the reaction cyclo[C(CHCH)CHCHCHCH]* + O* → cyclo[C(CHC)CHCHCHCH]* + OH* on Ru(10-11) | rev-vdW-DF2 | TS C···H distance (bond cleavage): 1.31 Å | H···O distance in the TS geometry (bond making): 1.35 Å | imaginary frequency of the transition state (magnitude, rigid slab): 1344 cm-1 | q_Bader(ads) at the TS: -1.46 e | ZPE correction to the forward barrier: -0.14 eV
the reaction cyclo[C(CCH)CHCHCHCHCH]* → cyclo[C(CCH)CCHCHCHCH]* + H* on Mo(110) | rev-vdW-DF2 | TS C···H distance (bond cleavage): 1.57 Å | imaginary frequency of the transition state (magnitude, rigid slab): 1148 cm-1 | q_Bader(ads) at the TS: -2.19 e | ZPE correction to the forward barrier: -0.16 eV
Langmuir–Hinshelwood reaction between C6H6* and O* giving cyclo[CCHCHCHCHCH]* and OH* on Rh(211) | rev-vdW-DF2 | TS C···H distance (bond cleavage): 1.43 Å | H···O distance in the TS geometry (bond making): 1.31 Å | imaginary frequency of the transition state (magnitude, rigid slab): 1691 cm-1 | q_Bader(ads) at the TS: -0.85 e | ZPE correction to the forward barrier: -0.21 eV
the reaction acac* + O* → CH3C(O)CC(CH3)O* + OH* on Ir(111), acac: acetylacetonate | rev-vdW-DF2 | TS C···H distance (bond cleavage): 1.28 Å | H···O distance in the TS geometry (bond making): 1.40 Å | imaginary frequency of the transition state (magnitude, rigid slab): 821 cm-1 | q_Bader(ads) at the TS: -1.03 e | ZPE correction to the forward barrier: -0.11 eV